With HSE, we obtain for Zn_{i} diffusion in α-quartz silicon dioxide (space group P3_221) (2+ charge state) a migration barrier along [0 0 1] of 0.11 eV.
Calculations on a (010)-oriented orthorhombic ordered Mg0.5Zn0.5S surface (space group Pna2_1) (outermost layer MgZnS2, subsurface MgZnS2, pattern: 2 of 2 that end so, from the bulk band edges) with r²SCAN yield an E_vac − E_VBM of 6.54 eV.